DFT results

Compound  System  Functional  Remark  Transition level above valence band (+2/0) [eV]  Transition level below conduction band (+2/0) [eV]
amorphous HfAl2O5  Bi on Al's site, mean over sites  DFT-HSE06  this method failed its lab check; a learned potential made the glass  1.67  4.06